Calculated properties

Sr4GaSi3 (space group Pmm2, #25) by MACE-MPA-0 (machine-learned potential) -> formation energy per atom -0.5 eV/atom
TiIrCu4 (space group F-43m), +1.2% biaxial strain in the (001) plane by PBEsol -> average volume per atom 12 A^3/atom